## TiCp2Me2 adsorbed on α-cristobalite SiO2(101) with 4.9 single silanols per nm², coverage 0.61 per nm², intact
r2SCAN+rVV10 results
net Bader charge on the adsorbate: 0.02 e
vacuum level shift on adsorption: -0.02 eV

## a single Co adatom on Co(0001) with a quarter monolayer of C
transition-state theory on r2SCAN+rVV10 with RPBE's prefactor results
remark: not checked against measurements; the added element's arrangement is assumed
rate per path of hopping in the easiest direction (25 °C): 0.0038 s⁻¹
rate per path of hopping in the easiest direction (100 °C): 4.7 s⁻¹
rate per path of hopping in the easiest direction (250 °C): 16000 s⁻¹
rate per path of hopping in the easiest direction (400 °C): 1.4e+06 s⁻¹

## gaseous SiMe2(NHtBu)⁺, singlet, cation of: (tert-butylamido)dimethylsilicon
ωB97X-D3(BJ) results
Hirshfeld charge on the Si atom: 0.65 e
Hirshfeld charge on each methyl ligand: 0.07 e
Hirshfeld charge on the tert-butylamido ligand: 0.20 e

## clean ruthenium (0001) surface, full inhibitor layer of pivalic acid (bound by tBuCOOH → C5H9O2* + ½ H2), 1.57 nm² cell, 3.8 molecules per nm²
rev-vdW-DF2//r2SCAN+rVV10 results
remark: r2SCAN+rVV10 missed its lab check on layers' densities and losses
mean reaction energy per molecule: -1.29 eV
reaction energy of putting back the most weakly held molecule: -0.86 eV

## bare NiSi (010) substrate (Pnma axes, b < a, c), C atom (in C8H13Pt; bonded to H, 2 C and Pt; one of 4 alike) of reacted Pt(MeCp)Me3 (split into C8H13Pt (on Si) and CH3 (on Si)), coverage 0.89 per nm²
RPBE ΔSCF on r2SCAN+rVV10 geometries results
remark: its lab check passed, but had no case like this; the thin slab distorts; the surface is metastable, as it has a lower form; other products may be lower; the hole is probably overscreened in this small cell; a charge-transfer final state, so the main line may lie higher
core-level C 1s binding energy (from the Fermi level, calibrated to one measured line): 284.67 eV

## a single Zn adatom on two layers of pseudomorphic Zn on Cu(111)
transition-state theory on RPBE with r2SCAN+rVV10's prefactor results
remark: not checked against measurements; the added element's arrangement is assumed; only a scale, as the barrier is under 3 kT
rate per path of hopping in the easiest direction (25 °C): 2e+11 s⁻¹
rate per path of hopping in the easiest direction (100 °C): 2.5e+11 s⁻¹
rate per path of hopping in the easiest direction (250 °C): 3.3e+11 s⁻¹
rate per path of hopping in the easiest direction (400 °C): 3.9e+11 s⁻¹

## gas-phase reaction CuCp(OH2) → CuCp + H2O
PBE0-D3(BJ) results
Cu-O distance to the leaving ligand in the reactant: 1.960 Å
total Wiberg-Mayer bond order to the leaving ligand: 0.25
relaxed force constant of the bond that breaks: 112 N/m
Bader charge on the leaving ligand in the reactant: 0.08 e
electronic dissociation energy to unrelaxed fragments: 104 kJ/mol

## Σ9 (221)[1-10] symmetric tilt grain boundary in CsCl-type NiAl
LAK + Landauer transport results
remark: the same calculation in r2SCAN missed its lab check on pure metals' clean boundaries; a lower structure may exist
specific resistance: 1.18 fΩ m²
mean electron reflection probability: 55.5 %
Landauer conductance per area: 0.4710 ×10¹⁵ S/m²

## a free-standing (001) film of 6 cation layers cut from polar orthorhombic (Pca21) HfO2, polar axis c, 1×2 cell, with 2 × (OH⁻ added on the positive face and H⁺ added on the negative face) per 52 Å² cell
r2SCAN+rVV10 results
remark: not checked against measurements
mean bond length in cation layer 1 (counted from the polarization's positive face): 2.072 Å
mean bond length in cation layer 2 (counted from the polarization's positive face): 2.133 Å
mean bond length in cation layer 3 (counted from the polarization's positive face): 2.131 Å
mean bond length in cation layer 4 (counted from the polarization's positive face): 2.130 Å
mean bond length in cation layer 5 (counted from the polarization's positive face): 2.144 Å
mean bond length in cation layer 6 (counted from the polarization's positive face): 2.076 Å

## β-Si3N4(0001) surface with 6.0 Cl atoms and 6.0 NH groups per nm², reaction Mo(CO)6 → Mo(CO)5* + CO, 1.50 nm² cell
rev-vdW-DF2//r2SCAN+rVV10 results
remark: not checked against measurements
reaction energy (from the separated reactants to the adsorbed products): 0.93 eV
reaction energy (from the separated reactants to the separated products): 1.05 eV
desorption energy of the gaseous product: 0.12 eV

## reaction Mo((CH3)3CN)2* → Mo(CH3C(CH2)(CH3)N)((CH3)3CN)* + H* on Mo(110)
harmonic transition-state theory on rev-vdW-DF2 results
remark: this method missed its lab check on barriers; a ligand is bound by another atom than usual
log10 of the forward rate constant in s⁻¹ (200 °C): 7.2
log10 of the forward rate constant in s⁻¹ (300 °C): 8.1
log10 of the forward rate constant in s⁻¹ (400 °C): 8.8
log10 of the backward rate constant in s⁻¹ (300 °C, per site at unit coverages): 1.4

## NbAu2 (P6/mmm)
r2SCAN results
remark: not checked against measurements; the lattice has imaginary phonons at 295 K in one or more functionals
Fermi surface area summed over both spins: 17.6 Å⁻²
mean Fermi velocity: 7.72 ×10⁵ m/s
density of states at the Fermi level: 0.274 states/(eV atom)

## glassy InGaZnO4, Zn atom (bonded to 5 O; 3.81 Å from the defect) at an O vacancy (charge 0; the missing O was bonded to 2 In, 1 Ga and 1 Zn; nearest metals Ga at 1.4 Å, In at 2.0 Å, Zn at 2.5 Å, In at 2.7 Å and Zn at 3.2 Å)
r2SCAN results
remark: such values missed their lab check; a learned potential made the glass
quadrupole coupling C_Q of ⁶⁷Zn: 40.3 MHz
field-gradient asymmetry η: 0.61

## adsorbate-free W(110), surface W atom (bonded to 10 W, and to C of the adsorbate; 0.1 Å above the adsorbate-free surface's top heavy atom; one of 2 alike) beside intact adsorbed 3-hexyne, coverage 0.88 per nm²
r2SCAN+rVV10 results
shortest bond length W-W: 2.72 Å
longest bond length W-W: 3.17 Å
bond length W-C (to the adsorbate): 2.14 Å

## Pt(MeCp)Me3 adsorbed on bare Si0.5Ge0.5(100), with buckled dimers (p(2×2)), coverage 0.82 per nm², reacted: split into PtC8H13 (on Ge and Si) and CH3 (on Si), 4 Pt-C bonds opened
RPBE-D3//r2SCAN+rVV10 results
remark: the same calculation in r2SCAN+rVV10 missed its lab check; one random arrangement of the alloy; other products may be lower
reactive adsorption energy from the gas (negative if exothermic): -2.54 eV

## Ga–P bond cleavage in Ga(OH)2(H2O)-PH2 (GaP cluster model) by acetic acid in aqueous solution, 3 further explicit waters, etchant at 1 mol/L, an alternative to the lowest path found, a path on which the metal first binds the new group
ωB97M-V/C-PCM//B3LYP-D4 results
remark: this method missed its lab check; the metal has fewer neighbors than in many solids, so may react far more easily than its film; the metal may hold too few waters; ωB97M-V's barriers on metals are below measured ones
Gibbs energy barrier at 25 °C (largest rise from the reactants or any minimum reached first): 88.0 kJ/mol

## TaNiAs (Pnma), r2SCAN structure, axes b < a < c
HSE06 + Boltzmann transport with a constant mean free path results
remark: not checked against measurements
transverse orbital magnetoresistance Δρ/ρ (averaged over three axes, with field times mean free path at 100 T nm): 9.2 %
transverse orbital magnetoresistance Δρ/ρ (averaged over three axes, with field times mean free path at 1000 T nm): 230 %
longitudinal orbital magnetoresistance Δρ/ρ (averaged over three axes, with field times mean free path at 100 T nm): 4.6 %
longitudinal orbital magnetoresistance Δρ/ρ (averaged over three axes, with field times mean free path at 1000 T nm): 50 %

## 4H-SiC, chromium-on-silicon substitution (Cr(Si)), 4H polytype, charge +1, spin 1/2, on the hexagonal site of Si, about C1 symmetry
HSE06 results
net spin on all the C atoms: -0.30 electrons
net spin on all the Cr atoms: 1.25 electrons
net spin on all the Si atoms: 0.05 electrons

## isolated Co adatom on the clean (001) surface of tetragonal β-Mo2N-type W2N
transition-state theory on rev-vdW-DF2 results
remark: the same calculation in r2SCAN+rVV10 missed its lab check on barriers; the adatom is metastable, as it's lower once it enters or rearranges the surface; the surface is metastable, as it has a lower form
rate per path of hopping in the easiest direction (25 °C): 2.8e-06 s⁻¹
rate per path of hopping in the easiest direction (100 °C): 0.012 s⁻¹
rate per path of hopping in the easiest direction (250 °C): 170 s⁻¹
rate per path of hopping in the easiest direction (400 °C): 34000 s⁻¹

## aqueous oxidation of the Si-Si bond of SiH2(OH)-Si(GeH3)3 (a cluster model of SiGe) by peracetic acid, 3 further explicit waters, etchant at 1 mol/L, multistep oxidation
r2SCAN-D4/SMD//B3LYP-D4 results
remark: this method missed its lab check
Gibbs energy barrier at 25 °C (largest rise from the reactants or any minimum reached first): 60.0 kJ/mol
log10 of the Eyring rate per bond in s⁻¹ (25 °C, 1 mol/L of etchant): 2.3

## sapphire (Al2O3), carbon-on-aluminum substitution (C(Al)), charge -1
r2SCAN results
remark: such values missed their lab check, which had only other elements
initial-state Al 2p binding-energy shift from the perfect crystal (one atom 2.8 Å from the defect's centre): -0.25 eV
initial-state Al 2p binding-energy shift from the perfect crystal (mean over 3 atoms 2.9 Å from the defect's centre): -0.35 eV
initial-state Al 2p binding-energy shift from the perfect crystal (one atom 3.0 Å from the defect's centre): -0.10 eV
initial-state Al 2p binding-energy shift from the perfect crystal (one atom 3.2 Å from the defect's centre): -1.19 eV
initial-state Al 2p binding-energy shift from the perfect crystal (one atom 4.0 Å from the defect's centre): -0.79 eV

## NaTl-type LiZn (Fd-3m)
RPBE results
remark: not checked against measurements
Fermi surface area summed over both spins: 33.9 Å⁻²
mean Fermi velocity: 10.4 ×10⁵ m/s
density of states at the Fermi level: 0.327 states/(eV atom)

## the aqueous cleavage of the Si-N bond of Si(NH2)F2-NH2 (a cluster model of silicon nitride) by H3PO4, 3 further explicit waters, etchant at 1 mol/L, an alternative to the lowest path found, associative path
PBE0-D3(BJ)/SMD//B3LYP-D4 results
remark: this method missed its lab check; ωB97M-V's Si-N barriers are far below those from measured etch rates
Gibbs energy barrier at 25 °C (largest rise from the reactants or any minimum reached first): 57.8 kJ/mol

## Ti8C5 (R-3m), r2SCAN structure
HSE06 results
ballistic conductance per area (across the (0001) plane): 0.196 ×10¹⁵ S/m²
ballistic conductance per area (across the (10-10) plane): 0.219 ×10¹⁵ S/m²
ballistic conductance per area (across the (11-20) plane): 0.214 ×10¹⁵ S/m²
ballistic conductance per area (across the (10-11) plane): 0.219 ×10¹⁵ S/m²

## gaseous VO(NEtMe)3
PBE0-D3(BJ) results
dipole moment: 2.90 D
HOMO energy: -5.67 eV
calculated HOMO-LUMO gap: 4.74 eV
zero-point energy: 879.9 kJ/mol
standard entropy at 298 K: 596 J/(mol K)
harmonic wavenumber of the strongest infrared band: 2988 cm-1

## S at the coincidence interface of Cu(001) with TiN(001), one solute atom per 0.83 nm², matched at 13:9 surface cells, rotated by 33.7°, TiN strained by 1.5% and 1.5%
PBEsol results
remark: the same calculation in r2SCAN missed its lab check; an idealized interface, with no sites tried inside the TiN
Rice-Wang change in the work of separation per solute atom (negative if embrittling) (solute on the Cu fracture surface): -1.99 eV

## Pd2In3 (P-3m1), r2SCAN structure
r2SCAN with spin–orbit coupling + Boltzmann transport with a constant relaxation time results
remark: the same calculation in r2SCAN missed its lab check on Hall coefficients for a constant mean free path
ordinary weak-field Hall coefficient at 295 K (negative if electron-like) (field along a): 2.50 ×10⁻¹⁰ m³/C
ordinary weak-field Hall coefficient at 295 K (negative if electron-like) (field along c): 3.69 ×10⁻¹⁰ m³/C
ordinary weak-field Hall coefficient at 295 K (negative if electron-like) (averaged over directions): 2.90 ×10⁻¹⁰ m³/C

## reaction Zr(N(CH3)2)* → Zr(CH3NCH2)* + H* on Si-terminated ZrSi2(021) (axes c < a < b)
rev-vdW-DF2 results
remark: this method puts whole depositions too far uphill
reaction energy (each species adsorbed separately): 0.22 eV

## TaN (P-6m2), free-standing 0.72 nm thick (0001) film, 5 atomic layers, both faces Ta-terminated, with 6.7 N atoms/nm² adsorbed in an ordered layer on the top face, 300 K, current along [11-20]
PBEsol on rescaled r2SCAN geometries results
remark: not checked against measurements
ballistic conductance per width: 7.28 G₀/nm
ballistic conductance per cross-sectional area: 0.786 ×10¹⁵ S/m²
ratio to the bulk's ballistic conductance per area: 16.9
ratio to the bulk's conductivity (at the same constant relaxation time): 15.4

## glassy Ga2O3, O atom (bonded to 3 Ga; 3.40 Å from the defect) at an O vacancy (charge +2; the missing O was bonded to 4 Ga; nearest metals Ga at 2.1 Å, Ga at 2.2 Å, Ga at 2.3 Å, Ga at 2.4 Å and Ga at 3.3 Å)
r2SCAN results
remark: such values missed their lab check; a learned potential made the glass
quadrupole coupling C_Q of ¹⁷O: 3.36 MHz
field-gradient asymmetry η: 0.24

## Ni2Si (Pnma), free-standing 0.49 nm thick (100) film, 12 atomic layers, both faces Ni-terminated and cut 0.63 Å above the next Ni layer
r2SCAN results
relaxed interlayer spacing (layers 1 and 2 from the top): 0.911 Å
relaxed interlayer spacing (layers 2 and 3 from the top, negative as they have swapped): -0.367 Å
relaxed interlayer spacing (layers 3 and 4 from the top): 0.113 Å

## 2H-WS2 (P63/mmc), zinc-on-tungsten substitution (Zn(W))
r2SCAN+rVV10 with HSE06 band edges results
remark: a lower state may be missing
zero phonon line (hole capture at charge -2): 1.08 eV
relaxation energy (hole capture at charge -2): 0.05 eV
emission width at 300 K (hole capture at charge -2): 0.12 eV